We ran r2SCAN on vacancy-trapped boron in iridium (Ir) (Fm-3m) (B coordinated by 5 Ir) (remark: rough, from a coarse k-mesh) and found that its relaxation volume is 0.6 Å3. When a Ga atom (bonded to 5 O at 1.86 to 2.08 Å) in amorphous Ga2O3 (melt-quench model no. 4, without defects) is calculated with r2SCAN with semicore states (remark: such values missed their lab check; a learned potential made the glass), the ⁷¹Ga quadrupolar coupling constant C_Q is 7.5 MHz. We ran ωB97M-V//ωB97X-D3(BJ) on the gas-phase dissociation SiCpH⁺ → SiH⁺ + Cp (remark: not checked against measurements) and found that its D(0 K) is 3.44 eV. When the reaction CH3* → CH2* + H* (decomposition of an adsorbed fragment; the group's H moves to a surface C atom that is bonded to its site) at the two atoms of one dimer (C-CH3 and bare C) on otherwise H-covered diamond(001)-2×1 (surface supercell of 1.01 nm²) is calculated with transition-state theory on rev-vdW-DF2//r2SCAN+rVV10 (remark: r2SCAN+rVV10 missed its lab check on barriers), the log10[k(700 °C)/s⁻¹] is 5.8, the log10[k(900 °C)/s⁻¹] is 7.0 and the log10[k(1100 °C)/s⁻¹] is 7.9.